DFT results

r2SCAN predicts that hexagonal KInTe (P63/mmc) has a density of 4.47 g/cm3, an energy above the convex hull of competing phases of 210 meV per atom and a cohesive energy of 2.49 eV per atom.